- amorphous mixed oxide of indium, gallium and zinc in the atomic proportions 1:1:4, In atom (with a share of the trapped electrons; neighbours O at 2.06, 2.06, 2.12 and 2.23 Å; nearest metal Zn at 2.82 Å; 1.92 Å from the defect) at an O vacancy (charge 0; the missing O was bonded to 1 In and 3 Zn; nearest metals Zn at 1.5 Å, Zn at 1.7 Å, In at 1.9 Å, Zn at 2.5 Å and Zn at 3.6 Å): r2SCAN ΔSCF (remark: not checked against measurements; a learned potential made the glass) E_B(In 3d) − ⟨E_B(In 3d, defect-free film)⟩ -0.38 eV